compound	symmetry	case	method	remark	result
ZrSiO4	I41/amd	interstitial Ga, in the lowest form on its migration path	HSE	not checked against measurements	relaxation volume (charge +3, Fermi level at the valence band top) 11.4 Å³; relaxation volume (charge +3, Fermi level at the conduction band bottom) 24.7 Å³
Si	-	Fe–In complex (Fe_i–In_Si), charge-state-specific ground-state geometry	r²SCAN	-	relaxation volume (charge 0) 14.5 Å³; slope of the formation energy with tensile biaxial strain in the (001) plane (charge 0, minimum over orientations) -122 meV/%; slope of the formation energy with tensile biaxial strain in the (001) plane (charge 0, maximum over orientations) -88 meV/%; slope of the formation energy with tensile strain under uniaxial stress along [110] (charge 0, minimum over orientations) -59 meV/%; slope of the formation energy with tensile strain under uniaxial stress along [110] (charge 0, maximum over orientations) -23 meV/%
zircon-type HfSiO4	-	N–N complex (N_O–N_O), charge-state-specific ground-state geometry	DD-r²SCAN	the pair may not be bound; not checked against measurements	relaxation volume (charge -2, Fermi level at the valence band top) 7.0 Å³; relaxation volume (charge -2, Fermi level at the conduction band bottom) -0.8 Å³; slope of the formation energy with tensile biaxial strain in the (001) plane (charge -2, Fermi level at the valence band top) -103 meV/%; slope of the formation energy with tensile strain under uniaxial stress along [100] (charge -2, Fermi level at the valence band top) -49 meV/%
monoclinic HfO2	-	Nb–F complex (Nb_Hf–F_O), charge-state-specific ground-state geometry	HSE	not checked against measurements	relaxation volume (charge +1, Fermi level at the valence band top) -1.3 Å³; relaxation volume (charge +1, Fermi level at the conduction band bottom) -1.2 Å³
rutile SnO2	P42/mnm	Ta on Sn's site next to a vacancy of Sn, in its lowest form at each charge	DD-r²SCAN	not checked against measurements	relaxation volume (charge -3, Fermi level at the valence band top) 7.5 Å³; relaxation volume (charge -3, Fermi level at the conduction band bottom) -18.3 Å³; slope of the formation energy with tensile biaxial strain in the (001) plane (charge -3, Fermi level at the valence band top) -196 meV/%; slope of the formation energy with tensile strain under uniaxial stress along [100] (charge -3, Fermi level at the valence band top) -39 meV/%
GaAs	-	Si–Ga complex (Si_As–Ga_As), charge-state-specific ground-state geometry	r²SCAN	the spin is unsure	relaxation volume (charge +1, Fermi level at the valence band top) 4.6 Å³; relaxation volume (charge +1, Fermi level at the conduction band bottom) 22.4 Å³; slope of the formation energy with tensile biaxial strain in the (001) plane (charge +1, Fermi level at the valence band top, minimum over orientations) -42 meV/%; slope of the formation energy with tensile biaxial strain in the (001) plane (charge +1, Fermi level at the valence band top, maximum over orientations) 13 meV/%; slope of the formation energy with tensile strain under uniaxial stress along [110] (charge +1, Fermi level at the valence band top, minimum over orientations) -30 meV/%; slope of the formation energy with tensile strain under uniaxial stress along [110] (charge +1, Fermi level at the valence band top, maximum over orientations) 43 meV/%
AlAs	-	Cu on the Al site (Cu_Al), charge-state-specific ground-state geometry	HSE	not checked against measurements	relaxation volume (charge -1, Fermi level at the valence band top) -2.8 Å³; relaxation volume (charge -1, Fermi level at the conduction band bottom) 0.6 Å³; slope of the formation energy with tensile biaxial strain in the (001) plane (charge -1, Fermi level at the valence band top, minimum over orientations) -48 meV/%; slope of the formation energy with tensile biaxial strain in the (001) plane (charge -1, Fermi level at the valence band top, maximum over orientations) 45 meV/%; slope of the formation energy with tensile strain under uniaxial stress along [110] (charge -1, Fermi level at the valence band top, minimum over orientations) -23 meV/%; slope of the formation energy with tensile strain under uniaxial stress along [110] (charge -1, Fermi level at the valence band top, maximum over orientations) 22 meV/%
zinc-blende GaP	F-43m	Zn on Ga's site next to interstitial H, in its lowest form at each charge	r²SCAN	the pair may not be bound; not checked against measurements	relaxation volume (charge -2, Fermi level at the valence band top) 2.4 Å³; relaxation volume (charge -2, Fermi level at the conduction band bottom) 8.5 Å³; slope of the formation energy with tensile biaxial strain in the (001) plane (charge -2, Fermi level at the valence band top, minimum over orientations) -18 meV/%; slope of the formation energy with tensile biaxial strain in the (001) plane (charge -2, Fermi level at the valence band top, maximum over orientations) -14 meV/%; slope of the formation energy with tensile strain under uniaxial stress along [110] (charge -2, Fermi level at the valence band top, minimum over orientations) -14 meV/%; slope of the formation energy with tensile strain under uniaxial stress along [110] (charge -2, Fermi level at the valence band top, maximum over orientations) 0 meV/%
low quartz (SiO2)	-	Li–N complex (Li_i–N_O), charge-state-specific ground-state geometry	DD-r²SCAN	not checked against measurements	relaxation volume (charge 0) 11.9 Å³; slope of the formation energy with tensile biaxial strain in the (001) plane (charge 0) -61 meV/%; slope of the formation energy with tensile strain under uniaxial stress along [100] (charge 0, minimum over orientations) -37 meV/%; slope of the formation energy with tensile strain under uniaxial stress along [100] (charge 0, maximum over orientations) -20 meV/%
corundum (Al2O3)	-	interstitial Ta atom (Ta_i), charge-state-specific ground-state geometry	r²SCAN	not checked against measurements	relaxation volume (charge +3, Fermi level at the valence band top) 26.4 Å³; relaxation volume (charge +3, Fermi level at the conduction band bottom) 50.3 Å³; slope of the formation energy with tensile biaxial strain in the (001) plane (charge +3, Fermi level at the valence band top) -314 meV/%; slope of the formation energy with tensile strain under uniaxial stress along [100] (charge +3, Fermi level at the valence band top) -111 meV/%
4H-SiC	#186	N–C complex (N_i–C_i), charge-state-specific ground-state geometry	HSE	not checked against measurements	relaxation volume (charge +1, Fermi level at the valence band top) 18.4 Å³; relaxation volume (charge +1, Fermi level at the conduction band bottom) 18.8 Å³; slope of the formation energy with tensile biaxial strain in the (001) plane (charge +1, Fermi level at the valence band top) -735 meV/%; slope of the formation energy with tensile strain under uniaxial stress along [100] (charge +1, Fermi level at the valence band top, minimum over orientations) -435 meV/%; slope of the formation energy with tensile strain under uniaxial stress along [100] (charge +1, Fermi level at the valence band top, maximum over orientations) -4 meV/%
HfZrO4	#7	N–La complex (N_O–La_Zr), ordered phase of the alloy, minimum-energy defect configuration at each q	DD-r²SCAN	not checked against measurements	relaxation volume (charge +2, Fermi level at the valence band top) 17.7 Å³; relaxation volume (charge +2, Fermi level at the conduction band bottom) 22.0 Å³; slope of the formation energy with tensile biaxial strain in the (001) plane (charge +2, Fermi level at the valence band top) -396 meV/%; slope of the formation energy with tensile strain under uniaxial stress along [100] (charge +2, Fermi level at the valence band top) -78 meV/%